When neutral boron in an interstitial position in Ru₁₂MoW₃ in Pmm2, No. 25 (32-atom cell) is calculated with HISS, the density of states within about 0.4 eV of the Fermi level is 0.650 states/eV per atom. When RhIrMg₄Ge₂ in P-6m2, No. 187 is calculated with HSE06 (remark: doubtful), the density of states within about 0.4 eV of the Fermi level is 0.203 states/eV per atom. When the neutral zinc self-interstitial in Zn₇Pt₄Ba₃ in P-1, No. 2 (28-atom cell) is calculated with r2SCAN+D3(BJ), the density of states within about 0.4 eV of the Fermi level is 0.406 states/eV per atom. When a neutral Ag vacancy (next to 9 Ag and 3 Al) in Ag3Al in C2/c (32-atom cell) is calculated with HSE06, the density of states within about 0.4 eV of the Fermi level is 0.260 states/eV per atom. We ran optPBE-vdW on In substituting for Hf (8-fold site) in Hf5Ge3 in P63/mcm (1 in 20) and found that its density of states within about 0.4 eV of the Fermi level is 0.575 states/eV per atom. When neutral antisite uranium on the platinum sublattice (next to 3 Al and 6 U) in AlPtU in P-62m, No. 189 (27-atom cell) is calculated with r2SCAN, the density of states within about 0.4 eV of the Fermi level is 1.037 states/eV per atom, the spin polarisation near the Fermi level is 35.59 %, the net spin moment of the cell is 16.67 μB and the largest spin moment on one atom is 2.030 μB. We ran r2SCAN on niobium incorporated on the titanium sublattice in Ti₂Ta₃C₅ in R-3m, No. 166 (25% Nb) and found that its density of states within about 0.4 eV of the Fermi level is 0.289 states/eV per atom. We ran optB88-vdW on neutral nitrogen in an interstitial position in Sn₃PtSr₃ in P-1, No. 2 (28-atom cell) and found that its density of states within about 0.4 eV of the Fermi level is 0.443 states/eV per atom. When barium incorporated on the strontium sublattice in Al₉CaSr₂ in R-3m, No. 166 (1 in 8) is calculated with HISS, the density of states within about 0.4 eV of the Fermi level is 0.324 states/eV per atom. We ran MS0 on Pd substituting for Ni (3-fold site) in Ti4NbNi3Ge4 in Pm (1 in 6) and found that its density of states within about 0.4 eV of the Fermi level is 0.658 states/eV per atom. We ran PBEsol+SOC on antimony incorporated on the selenium sublattice in NpOSe in P4/nmm, No. 129 (1 in 8) (remark: doubtful) and found that its density of states within about 0.4 eV of the Fermi level is 1.520 states/eV per atom. We ran HSE06 on germanium incorporated on the gallium sublattice in Ga₂PdY in Cmcm, No. 63 (1 in 16) and found that its density of states within about 0.4 eV of the Fermi level is 0.307 states/eV per atom. When neutral antisite aluminum on the iridium sublattice in Al₆CuIr in P4/mmm, No. 123 (32-atom cell) is calculated with r2SCAN, the density of states within about 0.4 eV of the Fermi level is 0.350 states/eV per atom. We ran HISS on MoNb₂Ta₂P₅ in P-6m2, No. 187 and found that its density of states within about 0.4 eV of the Fermi level is 0.226 states/eV per atom. When Al₃Ru₆Nb₂Ti in Immm, No. 71 is calculated with HSE06, the density of states within about 0.4 eV of the Fermi level is 0.375 states/eV per atom. When selenium incorporated on the tellurium sublattice in Sc₂AsTe in R-3m, No. 166 (1 in 7) is calculated with LDA, the density of states within about 0.4 eV of the Fermi level is 0.467 states/eV per atom.